When TiTa2Mo3 (space group P4/mmm) is calculated with PET-OMAD-S (machine-learned potential), the GH is 36.72 GPa, the E_Hill is 103.6 GPa, the second-order elastic constant C11 is 276.3 GPa, the second-order elastic constant C12 is 152.7 GPa, the second-order elastic constant C13 is 152.4 GPa and the second-order elastic constant C33 is 273.7 GPa.